| Crystal | Space group | Functional | Remark | Mixing energy relative to TiTaGe2Si2 and WTaGe2Si2 in the F222 structure [meV atom⁻¹] |
|---|---|---|---|---|
| Ge4Si4Ta2TiW | C222 | WC | doubtful: it includes the strain energy of another functional's geometry | -0.711 |